DFT results

We ran HSE12 on a thin (010)-oriented layer of Ru2Si (approx. thickness 8 Å, Co instead of the outermost Ru) and found that its calculated bandgap is 0.00 eV.
We ran HSE06 on the (10-11) surface of AlB2-type HfB2 (P6/mmm) (19.2 Å thick film) and found that its calculated bandgap is 0.00 eV. When bulk HfB2 (P6/mmm) is measured, the band gap is 0 eV (a metal, no gap).
We ran vdW-DF3-opt1 on the (001) surface of Sn3AsTe2 (C2/m) (13.1 Å thick film) and found that its calculated bandgap is 0.00 eV.
We ran HISS on the (100) surface of YGeS (I4/mmm) (5.6 Å film) and found that its calculated bandgap is 0.00 eV.
When the (100) surface of ordered K0.2Na0.8I (I4/mmm) (9.3 Å thick film) is calculated with MS-PBEl, the calculated bandgap is 3.90 eV.
We ran rev-vdW-DF2 on a thin (100)-oriented layer of In5Hf2 (approx. thickness 10 Å, Zn instead of the outermost In) and found that its calculated bandgap is 0.00 eV.
When the (100) surface of Sn2InNi2 (Pmmn) (4.4 Å thick film) is calculated with HSE06, the calculated bandgap is 0.00 eV.
We ran HSEsol on the (10-10) surface of RhTiP (P-62m) (21.5 Å thick film) and found that its calculated bandgap is 0.00 eV.
When SnPbSSe (R3m) is calculated with HSE06, the calculated bandgap is 0.42 eV.
When the (100) surface of Os2PuSi2 (I4/mmm) (6.1 Å thick film) is calculated with PBEsol, the calculated bandgap is 0.00 eV.
When AlIrF6 (R-3) is calculated with r2SCAN+rVV10, the calculated bandgap is 2.95 eV.
We ran r2SCANh on AuCuK2Cl2Br4 (I4/mmm) and found that its calculated bandgap is 0.84 eV.
When the (11-20) surface of LiLuTe2 (P-3m1) (4.2 Å film) is calculated with HSEsol, the calculated bandgap is 2.51 eV.
We ran optB88-vdW on ordered PtS1.5Se0.5 (Cm) and found that its calculated bandgap is 0.46 eV.
When the (10-10) surface of ZnPd5 (P-62m) (4.1 Å thick film) is calculated with HSE06, the calculated bandgap is 0.00 eV.
When Si2As2O (Cmc2_1) is calculated with r²SCAN, the calculated bandgap is 1.51 eV.